{"compound": "K2RbErI6", "space_group": "R3", "method": "DFT-PBEsol", "remark": "without LO-TO splitting", "highest Γ-point phonon frequency [cm⁻¹]": 128}
{"compound": "Cu2SiS2Te", "space_group": "Imm2", "system": "at 16 GPa", "method": "DFT-r2SCAN", "remark": "doubtful", "ε_∞ (isotropic average)": 9.192, "directionally averaged long-wavelength refractive index": 3.032}